rhombohedral ordered PbS₀.₂₅Se₀.₅Te₀.₂₅ in R3m, rhombohedral, at 3 GPa by GFN1-xTB (tight binding) -> lowest optical-branch frequency at the BZ center (negative for an imaginary mode) 30.31 1/cm
tetragonal ordered Mg₀.₂₅Hg₀.₂₅Zn₀.₅Se in I4̄2m, tetragonal by r2SCAN -> ε∞ (isotropic average) 6.522, polarization-averaged long-wavelength refractive index 2.554